Sn3GeO8 [C222, orthorhombic]; HISS; calculated largest energy gap near the Fermi level: 4.382 eV; calculated energy of the lowest unoccupied state relative to the highest occupied state: 4.382 eV
PdPt3In4 [Im-3m]; PBEsol; ΔE_f: -0.43 eV atom⁻¹
SnCuPd2 [P4/mmm, tetragonal], gallium at the tin position, 1 of 8 replaced; r²SCAN+SOC (remark: doubtful: it includes the strain energy of another functional's geometry); energy of substitution: -0.36 eV
ZrY2O5 [C2/c, monoclinic], neutral vacant oxygen site (site 3 of 3), vs. pure elements, 32 atoms/cell; r²SCAN+D3(BJ); E_f: 7.22 eV
K5AuP2 [P63/mmc], Rb substituting for K (next to 7 K and 4 P), 1 in 30; HSE06; energy of substitution: 0.08 eV
NiRu4Y5 [P4/mmm, tetragonal]; PBEsol; bulk modulus K: 118 GPa
In4IrLa [Pmma, orthorhombic], (001)-oriented surface, 14.9 Å thick layer; SOGGA; calculated band gap E_g: 0.00 eV
Sn3Sc5 [P63/mcm, hexagonal], neutral vacant tin site, Sn-rich environment, 32 atoms per supercell; HSE06 (remark: doubtful: it includes the strain energy of another functional's geometry); E_f: 3.63 eV
TlI-type TlBr, neutral vacant bromine site, 24-site supercell; r²SCAN+rVV10; mean radial shift ⟨Δr⟩ of the defect's first neighbours (negative if inward): -0.257 angstrom; largest atomic shift in the host crystal: 0.674 angstrom
Ir5Fe [Cm, monoclinic], (010)-oriented surface, 6.8 Å thick layer; HSE12s; magnetization M: 0.97 Bohr magnetons per atom
Pd2PtZr [P4/mmm, tetragonal]; r2SCAN; volume per atom: 16.1 A^3/atom
Pt2PdB [Cmcm], (100) surface, 5.1 Å film; r2SCAN; E_vac − E_F: 5.07 eV
Sn6GeSi3 [R3m, rhombohedral], neutral tin antisite on the silicon site (next to 1 Ge and 3 Si), 30-site supercell; PBEsol (remark: doubtful: it relaxed to a cell whose proportions differ from the given one's by over 8%); average DOS within approximately ±0.4 eV of the Fermi level: 0.150 states/eV per atom
In2Al2P3As [Fmm2], Sn substituting for As, 1 in 4; MACE-MPA-0 (machine-learned potential); energy of substitution: 1.48 eV
Hf2O [Pnnm, orthorhombic], selenium at the oxygen position, 1 of 8 replaced; r2SCAN; average DOS within approximately ±0.4 eV of the Fermi level: 0.325 states/eV per atom
Mo4W2C5Si [P3m1, trigonal], neutral silicon antisite on the molybdenum site (site 2 of 4), 48-site supercell; HSE12; average DOS within approximately ±0.4 eV of the Fermi level: 0.219 states/eV per atom